At the optB88-vdW level, Ba2SrWO6 [Fm-3m] shows a calculated bandgap energy of 2.70 eV. According to HSE12s, rhombohedral MoGeO2 [R-3m] (uniaxial strain ∥ [11-20]: -1%) has a lowest Γ-point phonon frequency excluding acoustic modes (imaginary reported as negative) of 85.61 cm⁻¹. According to PET-OMAD-S (machine-learned potential), monoclinic MgZn3Hg2S5Se [Cm] has a S-wave velocity of the polycrystalline material of 2.011 km s⁻¹ and a Debye temperature from elastic constants of 239.7 K. According to PBEsol+D3(BJ), rhombohedral ZnSiN2 [R3m] (+4.5% [1-100]/[0001] shear strain) has a calculated bandgap energy of 0.76 eV. At the hybrid DFT (HSE06) level, trigonal ordered Sc0.25Ga0.25Al0.5N [P3m1] (uniaxial strain ∥ [0001]: -0.5%) shows a calculated bandgap energy of 4.17 eV. According to DFT (r2SCAN), rhombohedral AuLiF6 [R-3] (with the lattice vectors of AuAgF6) (remark: doubtful: two programs disagree under PBEsol) has a calculated bandgap energy of 2.55 eV. At the hybrid DFT (HSE06) level, hexagonal Sr2AgGa3 [P-6m2] shows an electronic DOS in a window of about ±0.2 eV centered on the Fermi energy of 0.604 states/eV per atom. At the TM level, Co2GeS4 [I-42m] shows a maximum spin magnetic moment on a single atom of 2.114 Bohr magnetons. At the DFT (PBEsol) level, Sn2PbSi [I-42d] (+1% uniaxial strain along [110]) shows a volume per atom of 32.0 A^3/atom. At the DFT (r2SCAN) level, PbMoF6 [R-3] (remark: doubtful: the cell isn't fully relaxed; without LO-TO splitting) shows an ω_max(Γ) of 603 cm⁻¹. According to hybrid DFT (HSE06), tetragonal WCo3Al2 [P4/mmm] (-0.75% (001) biaxial strain) (remark: without LO-TO splitting) has an ω_max(Γ) of 434 cm⁻¹. At the hybrid DFT (HSE06) level, monoclinic YHOSe [P21/m] (-3% (001) biaxial strain) (remark: without LO-TO splitting) shows an ω_max(Γ) of 3707 cm⁻¹. At the BEEF-vdW level, tetragonal SrMgTaPt2 [I-4m2] shows an electronic DOS in a window of about ±0.2 eV centered on the Fermi energy of 1.040 states/eV per atom. According to DFT (PBEsol), monoclinic NaInSTe [Cc] has a ΔHf of -0.70 eV/atom. According to PBEsol+SOC, cubic Nb2CrRu [Fm-3m] has a calculated bandgap energy of 0.00 eV. According to DFT (r2SCAN), CdZn3SnO6 [R3m] has a unit-cell parameter a of 3.382 angstrom, a unit cell dimension c of 41.86 angstrom, a calculated density of 6.287 g/cm3 and a mean distance to the closest neighbouring atom of 2.012 angstrom. According to PET-OMat-S (machine-learned potential), chalcopyrite CdGeP2 [I-42d] (remark: without LO-TO splitting) has an ω_max(Γ) of 364 cm⁻¹. At the DFT (r2SCAN) level, tetragonal MnCo2Ga3 [P4/mmm] shows a calculated bandgap energy of 0.00 eV. According to DFT (LDA), TaV3CN3 [P4mm] (on the lattice of TaNb3CN3) has a net magnetization of 0.18 μB/atom. At the r2SCAN+D3(BJ) level, monoclinic PtNbSe4 [P2/m] shows a volume per atom of 22.5 A^3/atom. According to MACE-MPA-0 (machine-learned potential), monoclinic ordered Al0.75In0.25P0.25As0.25Sb0.5 [Cm] has a bulk modulus of 57 GPa. According to DFT (r2SCAN), rhombohedral Y3ScO6 [R-3] (uniaxial strain ∥ [11-20]: -1%) has a volume per atom of 14.1 A^3/atom. According to DFT (PBEsol), orthorhombic CaO3 [Aea2] (+1.5% (001) biaxial strain, out-of-plane dimension fixed) has an energy relative to the unstrained structure of 3.004 meV atom⁻¹ and an avg. in-plane stress (+ = tension) of 2.600 GPa. At the OFR2 level, orthorhombic SrPtBi2 [Cmmm] (remark: doubtful) shows an average Fermi velocity of 4.841 10⁵ m/s. At the HISS level, tetragonal MgRu2Ge2 [I4/mmm] shows a bulk modulus of 152 GPa. According to DFT (r2SCAN), trigonal Fe2Al3 [P-3m1] (remark: not the ground state) has a calculated density of 4.363 g/cm3, a mean distance to the closest neighbouring atom of 2.404 angstrom, a unit-cell parameter a of 4.139 angstrom, a unit cell dimension c of 4.941 angstrom and an average distance from the Al site to the atoms in its nearest-neighbour shell of 2.685 angstrom. According to MS-PBEl, HfWCu [P4/nmm] has a calculated bandgap energy of 0.00 eV. At the DFT (r2SCAN) level, tetragonal SrMgPt2Al [I-4m2] shows a volume per atom of 20.5 A^3/atom. At the DFT (PBEsol) level, trigonal Ti3W3Al2C4 [P3m1] shows an elastic stiffness constant C33 of 384.2 GPa, an elastic stiffness constant C44 of 165.2 GPa, a Poisson's ratio (Hill) of 0.232, a longitudinal sound velocity vl (polycrystalline) of 6.783 km s⁻¹, a S-wave velocity of the polycrystalline material of 4.006 km s⁻¹ and a Debye temperature from elastic constants of 577.1 K. According to DFT (r2SCAN), RbLaSnBr6 [P312] has a volume per atom of 41.8 A^3/atom. According to PET-MAD-S 1.6 (machine-learned potential), monoclinic K4Pb2Bi3Sb [Cm] has a ΔHf of -0.35 eV/atom. At the PET-MAD-S 1.6 (machine-learned potential) level, Mg2Cd3ZnSe6 [P-4m2] shows an elastic stiffness constant C44 of 26.16 GPa, a Poisson's ratio (Hill) of 0.335, a longitudinal sound velocity vl (polycrystalline) of 3.958 km s⁻¹, a S-wave velocity of the polycrystalline material of 1.974 km s⁻¹ and a Debye temperature from elastic constants of 220.2 K.